DFT results

| formula | symmetry | case | experiment | method | calculated electronic band gap [eV] |
|---|---|---|---|---|---|
| ilmenite-type magnesium metasilicate(10-11) slab | - | 8.0 Å thin film | bulk MgSiO3 (enstatite, Pbca): band gap 8.8 eV (300 K, normal-incidence specular reflectance) | r2SCAN | 3.79 |
| orthorhombic Ta₂WMo₂(0 1 0) slab | No. 69 | 6.9 Å thin film | - | r2SCAN | 0.00 |